When a Zn monovacancy in Zn₂GaO₂N (Cmc2₁) is calculated with r2SCAN with HSE06 band edges, the number of unpaired spins in charge state -1 is 1 and the number of unpaired spins in charge state -2 is 0.00.

We ran r2SCAN+U on the (110) surface of SrCoF5 (C2/c) (ending in F over F and F and, on the other side, ending in F over F and Sr) and found that its mean surface excess energy per unit area is 0.61 J m⁻², its E_SS − E_V (filled surface states) is 0.37 eV and its directionally averaged mean tensile surface stress f is 0.0 N/m.

When a Se interstitial in Tl₂HfSe₃ (P2₁/m) is calculated with r2SCAN+rVV10 with HSE06 band edges (remark: further charges may be stable), the zero-phonon energy for electron capture at a centre of charge -1 is 0.54 eV, the lattice relaxation energy for electron capture by the -1 charge state is 0.53 eV, the mean phonon energy ħω for electron capture at q = -1 is 15 meV, the lower bound on the HR factor for electron capture at charge -1 is 36.1 and the classical barrier height E_b for radiationless electron capture at defect charge -1 is 0.00 eV.

When a dilute Ru solute in Ni2Si (Pnma) is calculated with r2SCAN (remark: it replaces Ni), the ΔH_soln (at solute saturation) is 0.11 eV and the ΔV is 4.1 Å³ per solute atom.

We ran r2SCAN on the CaBiO₃(101̄7) surface (R3) (CaO termination above O and, on the other side, Bi termination above O) and found that its mean surface excess energy per unit area is 0.81 J m⁻² and its directionally averaged mean tensile surface stress f is 0.8 N/m.

We ran r2SCAN+rVV10 on Ba₃Pd (Cmcm) and found that its minimum barium–palladium bond distance d_min is 3.11 Å.

When F migration by the vacancy mechanism in MgSb2F12 (P-1) (charge: -1, path: the easiest) is calculated with r2SCAN+rVV10 on a learned potential's paths, the migration barrier is 0.57 eV.

When a Zn-on-Ti antisite defect in LN-type ZnTiO₃ is calculated with r2SCAN with HSE06 band edges, the charge-state transition level (-1/-2) referenced to the VBM is 0.82 eV and the charge-state transition level (-1/-2) under the CBM is 3.75 eV.

When a N monovacancy in beta-Si₃N₄ (P6₃/m) is calculated with HSE06 (remark: shallow levels aren't counted), the q_max (most positive stable charge) is 3 e and the minimum stable defect charge q is -3 e.

We ran r2SCAN with HSE06 band edges on a Ge monovacancy in SrGe₂P₂ (P4₂mc) (site 4e at 0.33 0.5 0.37) (remark: further charges may be stable) and found that its zero-phonon line energy E_ZPL for capture of a hole by the defect with charge -4 is 0.90 eV, its lattice relaxation energy for hole capture by the -4 charge state is 0.23 eV, its average phonon energy for hole capture in charge state -4 is 23 meV, its lower bound to the Huang-Rhys S factor for hole capture at a centre in charge state -4 is 10.2, its ΔE_b (classical, nonradiative hole capture, q = -4) is 0.48 eV and its photoluminescence peak energy for radiative recombination of a valence-band hole with the defect in charge state -4 is 0.67 eV.

When an Al monovacancy in In₂AlSb₃ (I4̄m2) is calculated with r2SCAN+rVV10 with HSE06 band edges (remark: further charges may be stable), the zero-phonon energy for electron capture at a centre of charge +1 is 0.51 eV, the lattice relaxation energy for electron capture by the +1 charge state is 0.23 eV, the mean phonon energy ħω for electron capture at q = +1 is 12 meV, the lower bound on the HR factor for electron capture at charge +1 is 18.9, the classical barrier height E_b for radiationless electron capture at defect charge +1 is 0.08 eV and the PL peak position for radiative electron capture by the +1 charge state is 0.28 eV.

When O vacancy in V2O5 (C2/m) (site 4i at 0.15 0 0.48) is calculated with r2SCAN+rVV10 with HSE06 band edges (remark: further charges may be stable), the emission linewidth at 300 K for hole capture by the +1 charge state is 0.59 eV.